O vacancy in Ti3AlC(001)/m-HfO2(001)/Ti3AlC(001), 4.3 Å from the electrode's outer plane at interface 2, in the monoclinic HfO2, at a site bonded to 4 Hf, 7.5×10¹³ per cm²; r2SCAN (remark: one site in one model); shortest distance across the vacancy, Hf-Hf 3.36 Å